DFT results

Compound, System, Functional, Average bismuth–fluorine bond length [Å], Mean bond length ⟨Bi–OH⟩ [Å], Average bismuth–water bond length [Å], Number of hydrogen bonds donated to outer-sphere water molecules, Number of solute–outer water hydrogen bonds with the solute as acceptor
aqueous species BiF(OH)(H2O)3⁺, "square pyramidal, singlet", B3LYP-D4/C-PCM with 12 explicit outer waters, 2.273, 2.146, 2.442, 7, 4